First-principles data

compound & system & theory & remark & ¹⁷⁷Hf isotropic hyperfine parameter a$_{iso}$ [MHz] & ¹⁷⁷Hf anisotropic hyperfine parameter b (A∥ = a + 2b) [MHz] \\
\hline
m-HfO$_{2}$ & Zr–C complex (Zr$_{\mathrm{Hf}}$–C$_{\mathrm{O}}$), charge +1, spin 1/2, on the O site with 3 Hf at a mean 2.08 Å, about C1 symmetry, nucleus: Hf with 7 O at 2.05 to 2.24 Å, 2.99 Å from the atom with the most spin & DD-PBE0 on HSE06 geometries & the isotropic part lacks core polarization & 7.74 & 1.00 \\